Task: estimate the MACE-MPA-0 (machine-learned potential) result for the tantalum titanium molybdenum phosphide Ta2TiMoP4 [Pmm2] (remark: without LO-TO splitting).
Answer: highest zone-center phonon 268 cm-1

Task: estimate the PET-OMAD-S (machine-learned potential) result for CNZr4 [Cmmm] (remark: without LO-TO splitting).
Answer: highest zone-center phonon 589 cm-1

Task: estimate the GGA-PBEsol result for BaCl6KRbSr [R3] (remark: without LO-TO splitting).
Answer: highest zone-center phonon 222 cm-1

Q: What does SevenNet-l3i5 (machine-learned potential) give for the iridium aluminum silicide Ir2AlSi [Fm-3m] (remark: without LO-TO splitting)?
A: The highest zone-center phonon is 267 cm-1.

Task: estimate the GGA-PBEsol result for the potassium copper telluride KCuTe [P6_3/mmc] (remark: without LO-TO splitting).
Answer: highest zone-center phonon 188 cm-1

Task: estimate the DFT-LDA result for CuGa2AsS2 [I-4m2] (remark: without LO-TO splitting).
Answer: highest zone-center phonon 358 cm-1

Q: What does GGA-PBEsol give for BaSrNi2Si2 [P4mm] (remark: without LO-TO splitting)?
A: The highest zone-center phonon is 361 cm-1.

Task: estimate the MACE-MPA-0+D3(BJ) (machine-learned potential) result for the potassium lithium antimonide KLi2Sb [R-3m] (remark: without LO-TO splitting).
Answer: highest zone-center phonon 405 cm-1

Task: estimate the r²SCAN result for SnSi7 [Cm] (-1.6% biaxial strain in the (001) plane) (remark: without LO-TO splitting).
Answer: highest zone-center phonon 520 cm-1

Q: What does GGA-PBEsol give for Y2PBi [P4/nmm] (remark: without LO-TO splitting)?
A: The highest zone-center phonon is 343 cm-1.

Task: estimate the GFN1-xTB (tight binding) result for Al2As2InP [I-4m2] (remark: without LO-TO splitting).
Answer: highest zone-center phonon 396 cm-1

Task: estimate the PET-OMat-S (machine-learned potential) result for intermetallic Hf4Cr [I4/m] (keeping the Ta4Cr lattice) (remark: without LO-TO splitting).
Answer: highest zone-center phonon 239 cm-1

Q: What does PET-OMAD-S (machine-learned potential) give for Nb2VRh [P4/mmm] (+1.5% biaxial strain in the (001) plane) (remark: without LO-TO splitting)?
A: The highest zone-center phonon is 266 cm-1.

Task: estimate the SevenNet-l3i5 (machine-learned potential) result for Co2NiGe2 [R3m] (+0.8% uniaxial strain along [11-20]) (remark: without LO-TO splitting).
Answer: highest zone-center phonon 265 cm-1

Task: estimate the r²SCAN result for chalcopyrite GeMgP2 (+2.25% [100]/[001] shear strain) (remark: without LO-TO splitting).
Answer: highest zone-center phonon 389 cm-1

Task: estimate the HISS result for intermetallic NiPd3In2 [P-3m1] (remark: without LO-TO splitting).
Answer: highest zone-center phonon 199 cm-1

Q: What does GAM give for CsNaS [P42/mmc] (remark: without LO-TO splitting)?
A: The highest zone-center phonon is 193 cm-1.

Q: What does SevenNet-l3i5 (machine-learned potential) give for intermetallic V4Rh [I4/m] (keeping the Ta4Rh lattice) (remark: doubtful: it relaxed to a cell whose proportions differ from the given one's by over 8%; without LO-TO splitting)?
A: The highest zone-center phonon is 175 cm-1.

Q: What does r²SCAN give for the calcium nitride Ca3N2 [P-3m1] (-1.2% (10-10) biaxial strain) (remark: without LO-TO splitting)?
A: The highest zone-center phonon is 422 cm-1.

Task: estimate the GGA-PBEsol result for the indium aluminum nitride InAlN2 [Pmn2_1] (remark: without LO-TO splitting).
Answer: highest zone-center phonon 718 cm-1

Q: What does SevenNet-l3i5 (machine-learned potential) give for the silver gallium aluminum selenide AgGa4AlSe8 [P-42m] (remark: without LO-TO splitting)?
A: The highest zone-center phonon is 357 cm-1.

Q: What does GGA-PBEsol give for Hf2Pd3Ag [P4mm] (+1% uniaxial strain along [001]) (remark: without LO-TO splitting)?
A: The highest zone-center phonon is 184 cm-1.

Task: estimate the GGA-PBEsol result for CuAu-ordered AlAs2Ga (external pressure of 8 GPa) (remark: without LO-TO splitting).
Answer: highest zone-center phonon 405 cm-1

Q: What does r²SCAN give for the francium scandium selenide FrScSe2 [R-3m] (keeping the FrLuSe2 lattice) (remark: without LO-TO splitting)?
A: The highest zone-center phonon is 247 cm-1.

Q: What does HSE give for CSiTa2 [Imm2] (keeping the W2SiC lattice) (remark: without LO-TO splitting)?
A: The highest zone-center phonon is 576 cm-1.

Task: estimate the GGA-PBEsol result for AuZnAl4 [I41/amd] (remark: without LO-TO splitting).
Answer: highest zone-center phonon 339 cm-1

Q: What does HSE give for intermetallic YScZn2 [Fm-3m] (remark: without LO-TO splitting)?
A: The highest zone-center phonon is 189 cm-1.

Q: What does GGA-PBEsol give for the cesium gallium telluride CsGaTe2 [C2] (remark: without LO-TO splitting)?
A: The highest zone-center phonon is 238 cm-1.

Task: estimate the r²SCAN result for Ba2Cd3AgGe4 [C222] (remark: without LO-TO splitting).
Answer: highest zone-center phonon 209 cm-1

Task: estimate the GGA-PBEsol result for Cd4PbS3Te2 [R3m] (remark: without LO-TO splitting).
Answer: highest zone-center phonon 283 cm-1

Task: estimate the GGA-PBEsol result for the scandium gallium aluminum nitride ScGa2AlN4 [Cmmm] (+2% (010) biaxial strain) (remark: without LO-TO splitting).
Answer: highest zone-center phonon 673 cm-1

Q: What does PET-OMAD-S (machine-learned potential) give for the silver aluminum boride Ag3AlB8 [P6/mmm] (remark: without LO-TO splitting)?
A: The highest zone-center phonon is 865 cm-1.